First-principles data

Sc3GaN in Cmcm / r2SCAN meta-GGA / electrons per atom (filled shells, N 2p): 4.2 / band centre from the Fermi level (filled shells, N 2p): -4.10 eV
RaLaZnAmO5 in Fmmm / r2SCAN meta-GGA / electrons per atom (filled shells, La 5d): 1.2 / band centre from the valence band top (filled shells, La 5d): -3.71 eV / electrons per atom (filled shells, La 4f): 0.2 / band centre from the valence band top (filled shells, La 4f): -2.77 eV / electrons per atom (filled shells, Zn 3d): 9.9 / band centre from the valence band top (filled shells, Zn 3d): -6.39 eV
Sr2NiIr3Sn4 in P-4m2 / r2SCAN meta-GGA / electrons per atom (filled shells, Ni 3d): 9.0 / band centre from the Fermi level (filled shells, Ni 3d): -1.61 eV / electrons per atom (filled shells, Ir 5d): 8.3 / band centre from the Fermi level (filled shells, Ir 5d): -2.51 eV / electrons per atom (filled shells, Sn 5s): 1.5 / band centre from the Fermi level (filled shells, Sn 5s): -7.95 eV
Ba2Mg2As3 in C2/m / r2SCAN+rVV10 / electrons per atom (filled shells, Ba 5p): 6.0 / band centre from the valence band top (filled shells, Ba 5p): -13.44 eV / electrons per atom (filled shells, As 4s): 1.8 / band centre from the valence band top (filled shells, As 4s): -10.08 eV / electrons per atom (filled shells, As 4p): 4.8 / band centre from the valence band top (filled shells, As 4p): -2.04 eV